According to r2SCAN on r2SCAN+rVV10 geometries, reacted acetone (inserted into a surface Si-O bond) on amorphous SiO2 with 4.1 OH groups/nm² (0.69 nm⁻² coverage) (remark: one small patch, and a learned potential made the glass; the surface is metastable, as it has a lower form; other products may be lower) has a ΔE_vac relative to the adsorbate-free surface of -0.44 eV.